Simulation summary

## O-precovered Ru(0001) (0.25 ML, hcp sites, 2×2), surface Ru atom (bonded to 9 Ru, and to Cl and Si of the adsorbate; 1.2 Å below the adsorbate-free surface's top heavy atom) beside reacted SiH3Cl (split into ClHSi (on O and Ru) and 2 × H (on Ru)), adsorbed at an areal density of 0.99/nm²
RPBE ΔSCF on r2SCAN+rVV10 geometries results
remark: its lab check passed, but had no case like this; other products may be lower
core-level Ru 3d5/2 binding energy (from the Fermi level, calibrated to one measured line): 279.73 eV
core-level Ru 3d5/2 binding-energy shift (relative to the substrate's own line): -0.26 eV